Task: estimate the r²SCAN+SOC result for Sc2Ti2BiSb (Cmcm) (remark: doubtful: it includes the strain energy of another functional's geometry).
Answer: formation energy -0.63 eV per atom